r2SCAN gives Li4Nb4WMo4B27 in P31m an incompressibility of 263 GPa.

r2SCAN gives Zr2TiMo5N3 in P4/mmm an incompressibility of 267 GPa.

r2SCAN predicts that Re4FeAlB2 in P-6m2 has an incompressibility of 269 GPa.

r2SCAN+U predicts that SrLaFeMoO6 in P21 has an incompressibility of 145 GPa.

r2SCAN+U gives CaCu3Ni2W2O12 in Pn-3 an incompressibility of 190 GPa.

PBEsol predicts that B2 PdBe in Pm-3m has an incompressibility of 195 GPa.

r2SCAN gives SmCr2Si2 in P4/nmm an incompressibility of 93 GPa.

r2SCAN predicts that BeGa2O4 in Fd-3m has an incompressibility of 210 GPa.

r2SCAN predicts that MnBe4Al in P63mc has an incompressibility of 121 GPa.

r2SCAN+U predicts that InTiO3 in P-1 has an incompressibility of 187 GPa.

r2SCAN+U predicts that Mo4O11 in Pc has an incompressibility of 35 GPa.

r2SCAN gives Ba4MgZnIr2O12 in P21/m an incompressibility of 118 GPa.

r2SCAN+U predicts that LiCuMgCrO4 in P2/m has an incompressibility of 155 GPa.

r2SCAN+U predicts that MnPdF4 in R-3 has an incompressibility of 112 GPa.

r2SCAN+U predicts that Ni2FeSbO6 in R3 has an incompressibility of 195 GPa.

r2SCAN predicts that CsTi2BiTe in I4mm has an incompressibility of 27 GPa.

r2SCAN predicts that SiB2CS2 in P3m1 has an incompressibility of 56 GPa.

r2SCAN gives Hf2Os5Al3 in R-3m (no spin) an incompressibility of 241 GPa.

r2SCAN+U gives MnVO3 in P-1 an incompressibility of 166 GPa.

r2SCAN+rVV10 gives AgAt in F-43m an incompressibility of 30 GPa.

r2SCAN+U gives NiCr2GeO6 in R3 an incompressibility of 229 GPa.

r2SCAN gives Nb2Fe in P-3m1 an incompressibility of 163 GPa.

r2SCAN+rVV10 gives PbSnTe2 in Fd-3m an incompressibility of 46 GPa.

r2SCAN predicts that ScCo2Si in Fm-3m has an incompressibility of 163 GPa.

Experiment gives As2Se3 (amorphous) a bulk modulus of 14.37 GPa (298 K, adiabatic). r2SCAN+rVV10 predicts that arsenic(III) selenide (As2Se3) in C2/m has an incompressibility of 28 GPa.

r2SCAN+rVV10 gives CaBi(PO4)Cl2 in P-1 an incompressibility of 55 GPa.

r2SCAN predicts that MnFe2Co2 in R-3m has an incompressibility of 179 GPa.

r2SCAN predicts that KPd2Cu3 in P6/mmm has an incompressibility of 90 GPa.

r2SCAN+rVV10 gives Pd6Hg9ZnTe2 in P-4m2 an incompressibility of 90 GPa.

r2SCAN+rVV10 gives Tl8BaCaTe6 in I4/m an incompressibility of 27 GPa.

r2SCAN predicts that LiAlH4 in Pbcn has an incompressibility of 41 GPa.

r2SCAN predicts that spinel ZnSc2S4 has an incompressibility of 82 GPa.